Simulation summary

We ran HSEsol on Cd replacing vanadium in MoNbS₈V₂ (space group Imm2) (1 in 4) and found that its net spin moment of the cell is 2.792 μB and its largest spin moment on one atom is 1.129 μB.
We ran r2SCAN+SOC on Pd replacing Au in AuY₂Zn (space group P4/mmm) (1 in 8) and found that its density of states within about 0.4 eV of the Fermi level is 0.585 states/eV per atom.
We ran MEAM (force field) on a (101̄0)-oriented surface of Fe (iron) (space group P6/mmm) (4.5 Å film) and found that its surface energy is 1.98 J/m2. As measured, Fe (Im-3m) has a mean surface energy of 2.1 J/m² (generally measured just below the melting point).
When H₂O₅SeV (space group P1̄) is calculated with TM, the largest spin moment on one atom is 0.984 μB.
We ran HSE06 hybrid DFT on Sb replacing Bi in AlBiO₃ (space group P4mm) (1 in 8) and found that its calculated widest gap near the Fermi level is 2.698 eV and its calculated gap between filled and empty levels is 2.698 eV.
We ran r2SCAN meta-GGA on Ca replacing Mg (site 2 of 2) in Mg₂O₆ScW (space group R3) (1 in 8) and found that its density of states within about 0.4 eV of the Fermi level is 0.546 states/eV per atom.
We ran N12 on Ti replacing Sb in a sheet of Cu₂S₅Sb₂ (1 in 8) (remark: doubtful: it includes the strain energy of another functional's geometry) and found that its substitution energy is -3.37 eV.
We ran HSE06 hybrid DFT on a sheet of WMo2O8 (space group P-3m1) (2 layers) and found that its density of states within about 0.2 eV of the Fermi level is 0.203 states/eV per atom.
We ran r2SCAN+D3(BJ)-ATM+SOC on Al₂GaHf₃PdRh₂(0 1 0) (space group Amm2) (12.4 Å film) and found that its work function is 4.22 eV.
We ran r2SCAN-L on cubic dititanium carbide and found that its density of states within about 0.4 eV of the Fermi level is 0.540 states/eV per atom.
We ran r2SCAN meta-GGA on Ca replacing Cu (site 1 of 2) in famatinite-type AsCu₃Se₄ (1 in 12) and found that its lattice constant a is 5.703 Å, its lattice constant c is 10.99 Å, its mean distance from the doped site to its 4 nearest neighbours is 2.792 Å and its change in volume per atom is 4.239 %.
When AuNb₃(1 1 0) (space group P4/mmm) (11.9 Å film) is calculated with DFT (PBEsol), the density of states within about 0.2 eV of the Fermi level is 0.967 states/eV per atom.
We ran r2SCAN meta-GGA on neutral interstitial Na in F₆NaSrV (space group P312) (27-atom cell) and found that its largest shift of a host atom is 0.264 Å.
We ran r2SCAN meta-GGA on CrLaS₃(0 0 1) (space group Pnma) (19.4 Å film) and found that its ionization energy is 4.75 eV.
We ran HSE06 hybrid DFT on Co₄MnNi₈(1 0 0) (space group C2/m) (3.9 Å film) and found that its density of states within about 0.2 eV of the Fermi level is 0.260 states/eV per atom, its spin polarisation near the Fermi level is -7.75 % and its largest spin moment on one atom is 3.931 μB.
When In replacing Cd (site 2 of 2) in Cd₃Mg₃Se₈Zn₂ (space group P4̄) (1 in 6) is calculated with MS1 (remark: doubtful: it includes the strain energy of another functional's geometry), the substitution energy is 1.08 eV.
We ran PET-OMat-S (machine-learned potential) on the (100) surface of Ag2Al (space group P4/nmm) (5.7 Å film) and found that its surface energy is 0.74 J/m2.
When AgAlSe₄Zn₂ (space group I4̄2m) is calculated with r2SCAN meta-GGA, the volume is 23.7 Å³/atom.
We ran r2SCAN meta-GGA on Rh₂Sc₃Sn (space group P4/mmm) and found that its density of states within about 0.4 eV of the Fermi level is 0.463 states/eV per atom.
We ran rVV10 on an isolated sheet of CdCl2-type nickel dioxide (1 layer) and found that its hole mass (harmonic mean over directions) is 4.145 m_e.
When the (001) surface of Pt2Ni5 (space group C2/m) (5.7 Å film) is calculated with DFT (PBEsol), the mean distance to the nearest neighbour is 2.417 Å, the distance between the film's outermost nuclei is 4.582 Å and the shortest distance between two atoms is 2.376 Å.
We ran evGW0@PBEsol on CdGeLi₂Se₃Te (space group Cm) and found that its calculated band gap is 2.27 eV.
We ran WC on RhSc₂Zn(1 1 0) (space group Fm3̄m) (4.6 Å film) (remark: doubtful: it includes the strain energy of another functional's geometry) and found that its surface energy is 1.41 J/m2.
When B substituting for C in LaCo3CuC (space group P6/mmm) (1 in 6) is calculated with HSE06 hybrid DFT, the density of states within about 0.4 eV of the Fermi level is 0.356 states/eV per atom.
When GeO₄Ti(0 0 1) (space group P2₁/c) (9.8 Å film) is calculated with r2SCAN+rVV10 (remark: doubtful: it includes the strain energy of another functional's geometry), the surface energy is 1.55 J/m2.
We ran DFT (PBEsol) on Au₅Ba₂Pt₅ (space group Pmmm) and found that its density of states within about 0.4 eV of the Fermi level is 0.473 states/eV per atom.
When C₃Ti₂Zr(1 1 0) (space group I4/mmm) (8.9 Å film) is calculated with DFT (PBEsol), the density of states within about 0.2 eV of the Fermi level is 0.188 states/eV per atom.
We ran DFT (PBEsol) on FeHfIrTi(1 1 0) (space group F4̄3m) (8.8 Å film) and found that its net magnetic moment is 0.00 μB/atom.
We ran WC on K₂O₄PtRb(1 0 0) (space group I4̄m2) (6.3 Å film) and found that its density of states within about 0.2 eV of the Fermi level is 1.606 states/eV per atom.
When Ni replacing Al in AlCu₂Ti (space group Fm3̄m) (1 in 8) is calculated with DFT-LDA (remark: doubtful: it includes the strain energy of another functional's geometry), the substitution energy is 0.70 eV.
We ran HSE06 hybrid DFT on the (100) surface of SrAuP (space group I-4m2) (6.4 Å film) and found that its density of states within about 0.2 eV of the Fermi level is 0.441 states/eV per atom.
We ran evGW@r2SCAN on TeO₂ (tellurium dioxide) (space group P2₁2₁2₁) and found that its calculated widest gap near the Fermi level is 4.935 eV and its calculated gap between filled and empty levels is 4.935 eV. Experimentally, TeO2 (amorphous) has an optical gap of 3.79 eV (bulk glass).